DFT results

Formula; Case; Method; Remark; Result
a free-standing (111) film of 5 cation layers cut from polar orthorhombic (Pca21) HfO2; polar axis c, with 1 H2O taken up on each face per 45 Å² cell; one-shot HSE06 on r2SCAN+rVV10 orbitals and geometries; "not checked against measurements; sensitive to the arrangement of H; the k-mesh can miss a band edge"; "ionisation energy of the positively polarised face 5.98 eV; ionization energy of the negative polar surface 8.04 eV; electron affinity of the positive polar surface 1.38 eV; E_vac − E_CBM at the negative polar face 3.43 eV; calculated electronic band gap (counting any surface states) 4.6 eV"
freestanding Hf0.5Zr0.5O2 membrane with (010) faces and 6 cation layers, derived from the antipolar orthorhombic Pbca polymorph; indexed on a 10.0 × 5.2 × 5.1 Å cell, Hf and Zr in alternate planes, with 2 H2O taken up on each face per 51 Å² cell; r2SCAN+rVV10; "the same calculation in HSE06 missed its lab check; sensitive to the arrangement of H; the k-mesh can miss a band edge"; "ionization energy from the bulk VBM at the surface with the higher vacuum level 7.35 eV; E_vac − E_VBM(bulk) on the side with the lower vacuum level 7.09 eV"
substrate-free ZrO2 film with a thickness of 5 cation layers, cut parallel to the (010) plane of the polar Pca21 crystal; polar axis c, bare; r2SCAN+rVV10; "the same calculation in HSE06 missed its lab check; it may have no barrier to the lower form; only metastable; the k-mesh can miss a band edge"; "ionization energy from the bulk VBM at the surface with the higher vacuum level 7.68 eV; E_vac − E_VBM(bulk) on the side with the lower vacuum level 7.63 eV"